First-principles data

We ran DFT-r2SCAN on tetragonal Hf3Mn2In in #123 and found that its states at Fermi level with spin-orbit coupling is 0.33 per eV per atom.
We ran DFT-r2SCAN on hexagonal HfPdGa in #194 and found that its calculated band gap is 0.00 eV.
When orthorhombic HfCo6Zn5 in #65 is calculated with DFT-r2SCAN, the net magnetic moment is 0.00 μB/atom.
When Ti2TaB6 in P6/mmm is calculated with DFT-r2SCAN, the reflectance (450 nm) is 49 %, the reflectance (550 nm) is 52 %, the reflectance (633 nm) is 53 % and the reflectance (650 nm) is 53 %.
When monoclinic Cu3(TeO3)2Br2 in #12 is calculated with r²SCAN+rVV10, the hole density of states mass is 5.0 m_e, the effective density of valence states at 300 K is 2.8e+20 per cm³ and the distance to the next valence band of its spin is 0.02 eV.
We ran DFT-r2SCAN on tetragonal CaPd6Bi in #123 and found that its nearest neighbours (Pd–Pd) is 2.85 Å, its nearest neighbours (Ca–Pd) is 2.87 Å and its nearest neighbours (Pd–Bi) is 2.87 Å.
When orthorhombic Rb3Mg2Br7 in #65 is calculated with r²SCAN+rVV10, the electron mass (along a) is 0.33 m_e, the electron mass (along c) is 0.34 m_e and the electron mass (along b) is 0.75 m_e.
We ran DFT-r2SCAN on tetragonal Y2Sc in #139 and found that its absorption of a small sphere in water (400 to 700 nm) is 21 μm²/μm³ and its absorption of a small sphere in water (700 to 1350 nm) is 6.3 μm²/μm³.
We ran r²SCAN shifted to the HSE06 gap on monoclinic NaGaAs in #12 and found that its calculated onset above band gap is 0.35 eV, its onset of direct absorption at 10 per μm is 1.95 eV, its direct absorption at 589 nm is 11 per μm and its efficiency of an ideal solar cell 0.5 μm thick by direct absorption is 16.6 %.
When CuSbOS in Pbcm is calculated with DFT-r2SCAN, the mean electron effective mass is 0.65 m_e.
When RbNaFe2I8 in P-3 is calculated with r²SCAN+U+rVV10, the mean spins with what they induce (Fe) is 5 μB.
We ran r²SCAN+rVV10 on tetragonal Tl2HgSnS4 in #121 and found that its formation energy is -0.43 eV/atom.
When tetragonal BaCaMg2Rh in #123 is calculated with DFT-r2SCAN, the elastic constant (C11) is 73.7 GPa, the elastic constant (C12) is 15.2 GPa, the elastic constant (C13) is 16.4 GPa, the elastic constant (C33) is 86.2 GPa, the elastic constant (C44) is 13.5 GPa and the elastic constant (C66) is 13.5 GPa.
When Y2InP in R-3m is calculated with r²SCAN+rVV10, the bulk modulus is 66 GPa.
When tetragonal Mg4Au3Ge in #123 is calculated with DFT-r2SCAN, the formation energy is -0.47 eV/atom.
We ran DFT-r2SCAN on tetragonal Ta5CrFe4 in #123 and found that its formation energy is -0.03 eV/atom.